Computed values

Compound, Case, Theory, Remark, Result
amorphous Hf2Si2O5N2 network, "reaction Hf-N + NH3 → Hf-NH2 + H-N of one molecule with one Hf-N bond, at one 2 Å bond picked as typical, with the attacked Hf bonded to 5 O and 1 N, and the leaving N to 2 Si and 1 Hf at angles of 100° and 139° to the bond, with the molecule beside it, before it reacts", r2SCAN+rVV10, a learned potential made the glass; other bonds change too, net Bader charge of the hafnium atom under attack 2.53 e; q_Bader(leaving N) -2.11 e; Bader charge q of the N from the incoming molecule -1.32 e; net atomic charge of the transferred H from Bader analysis 0.49 e
amorphous HfO2 network, "reaction Hf-O + H2O → Hf-OH + H-O of one molecule with one Hf-O bond, final state of the reaction at one typical site: 2.48 Å bond, attacked Hf with 7 O neighbors, leaving O with 3 Hf neighbors, angles to the bond 96° and 138°", r2SCAN+rVV10, a learned potential made the glass; other bonds change too; the search may have missed a lower form, net Bader charge of the hafnium atom under attack 2.62 e; q_Bader(leaving O) -1.35 e; Bader charge q of the O from the incoming molecule -1.31 e; net atomic charge of the transferred H from Bader analysis 0.63 e